{"compound": "Cu", "space_group": "Fm3̄m, #225", "system": "(100) cleavage with Se replacing Cu atoms at the fracture plane, Se coverage 3.92 atoms nm⁻² or 1 per 4 primitive 1×1 cells, no net cell charge, cleavage through a 1.79 Å interlayer gap", "method": "PBEsol on rescaled r2SCAN geometries", "remark": "the same calculation in r2SCAN missed its lab check", "change in relaxed work of separation per Se atom (bulk-to-surface segregation energy, negative if embrittling) [eV]": -1.65, "relative shift of the relaxed separation work from the pure-crystal value [%]": -28.6}